Calculated properties

formula	case	method	remark	energy of the transition state less that on the clean surface, both relative to the gas [eV]
reaction Ru(dmbd)(CO)3* + O* → Ru(CH3C(CH)C(CH2)CH3)(CO)3* + OH* on Ru(10-15) precovered with 5.9 O per nm²	1.69 nm² cell, dmbd: 2,3-dimethylbutadiene	RPBE//rev-vdW-DF2	the layer rearranges into a higher form than its reference, and a lower one may exist; the search may have missed a lower arrangement of the layer; the clean surface was searched harder than the layer; only an estimate, as no saddle converged; it binds differently on the clean surface; the clean surface's cell may differ in width	3.03
surface step MoO₂I₂* + Al* → MoO₂I* + AlI* on an Mo(110) slab carrying 14.3 preadsorbed Al atoms per nm²	periodic surface cell of 1.12 square nanometres	RPBE//rev-vdW-DF2	only an estimate, as no saddle converged	1.83
reaction Rh(EtCp)(cod)* → Rh(EtCp)* + cod* on Rh(111) precovered with 10.2 H per nm²	1.57 nm² cell, cod: 1,5-cyclooctadiene	rev-vdW-DF2	this method missed its lab check on clean surfaces' barriers; DFT didn't follow the whole path; the clean surface's value is doubtful	0.11
reaction Ir(C2H4)2(acac)* → Ir(CH3C(O)CC(CH3)O)(C2H4)2* + H* on Ir(111) precovered with 15.5 Zn per nm²	1.61 nm² cell, acac: acetylacetonate	r²SCAN+rVV10//rev-vdW-DF2	the same calculation in rev-vdW-DF2 missed its lab check on clean surfaces' barriers; the barrier may be far too high, as the path may not begin at the reactant's lowest pose; it binds differently on the clean surface	2.65
the reaction SiH2I2* → SiHI2* + H* on Si-terminated PtSi(011) (axes b < a < c) precovered with 6.3 Cl per nm²	1.58 nm² cell	RPBE//rev-vdW-DF2	the surface itself rearranges; it binds differently on the clean surface	2.08